At the HSE06 on r2SCAN geometries level, Ge-doped GaAs (F-43m, 6.25% of Ga sites substituted, 1.4×10²¹ cm⁻³) (periodic dopants in charge state q = 0, undoped lattice parameters from r2SCAN, w/o SOC) (remark: not checked against measurements) shows a shift on doping of the lowest level into which the conduction band edge splits of -0.295 eV, a spectral weight of the lowest level into which the conduction band edge splits of 85 %, a shift on doping of the second-lowest level into which the conduction band edge splits of 0.598 eV and a spectral weight of the second-lowest level into which the conduction band edge splits of 13 %.